Simulation summary

At the SevenNet-0 (machine-learned potential) level, CrW3B4 (Imm2, orthorhombic) shows a ΔH_f of -0.49 eV per atom.
At the EAM (force field) level, the (0001) Au2Pt7 surface (P-31m, trigonal) (13.7 Å film) shows a surface energy γ of 1.64 J/m^2.